formula & symmetry & method & ρ [g/cc] & energy above the convex hull of competing phases [meV/atom] & E$_{coh}$ [eV/atom] & density of states at the Fermi energy [per eV per atom] \\
\hline
tetragonal AgCu$_4$ & I4/m, tetragonal & DFT (r2SCAN) & 9.51 & 85 & 3.60 & 0.28 \\